Computed values

ScRh<sub>6</sub>P<sub>4</sub> [P-6, #174], platinum at the rhodium position (11-fold site), 1 of 18 replaced by DFT-PBEsol → substitutional energy 0.64 eV
Ag2HgSiS2Se2 [Fmm2], Te substituting for S, 1 in 8 by SCAN (remark: doubtful: it includes the strain energy of another functional's geometry) → substitutional energy 0.69 eV
LaRu<sub>2</sub>Ga<sub>2</sub> [I4/mmm, #139], gold at the ruthenium position, 1 of 10 replaced by r2SCAN+D3(BJ)-ATM → substitutional energy -1.11 eV
HfRh<sub>6</sub>Ge<sub>3</sub>P [P-6m2, #187], gallium at the germanium position, 1 of 9 replaced by r2SCAN+rVV10 (remark: doubtful: it includes the strain energy of another functional's geometry) → substitutional energy -0.10 eV
Nb5Te4 [I4/m], Na substituting for Nb (12-fold site), 1 in 15 by PET-OMat-S (machine-learned potential) → substitutional energy 2.20 eV
Co3Si [P63/mmc], Cd substituting for Co, 1 in 18 by DFT-PBEsol → substitutional energy 2.42 eV
Hf3Cu4Si4 [C2/m], In substituting for Si (3-fold site), 1 in 12 by r2SCAN+D3(BJ)+SOC (remark: doubtful: it includes the strain energy of another functional's geometry) → substitutional energy 1.70 eV
CaY<sub>2</sub>ZrO<sub>6</sub> [R3, #146], cadmium at the yttrium position (site 2 of 2), 1 of 8 replaced by r2SCAN+rVV10 → substitutional energy 8.50 eV
TaWSe<sub>2</sub>Te<sub>2</sub> [P3m1, #156], chlorine at the selenium position (site 2 of 4), 1 of 12 replaced by TM (remark: doubtful: it includes the strain energy of another functional's geometry) → substitutional energy -0.72 eV
Y2Ir3PtSi4 [C222], As substituting for Si (site 3 of 3), 1 in 12 by DFT (r2SCAN) → substitutional energy 0.80 eV
LaPd<sub>4</sub>Al [Cmmm, #65], barium at the lanthanum position, 1 of 6 replaced by hybrid DFT (HSE06) → substitutional energy 1.25 eV
WMo2Cr [P4mm], Re substituting for W, 1 in 8 by WC (remark: doubtful: it includes the strain energy of another functional's geometry) → substitutional energy 0.09 eV